Computed values

r²SCAN gives Ta substituting for Al at the Σ3 (111)[1-10] symmetric tilt grain boundary in CsCl-type RuAl (6.49 solute atoms per nm²) (remark: the solute's site lies off the boundary plane) a min. Ta-Ru interatomic distance, d_min of 2.59 Å, a min. Ta-Al interatomic distance, d_min of 3.04 Å, a Bader charge qB of the Ta impurity of 1.36 e and a dilation normal to the GB plane relative to the clean GB of 0.21 Å.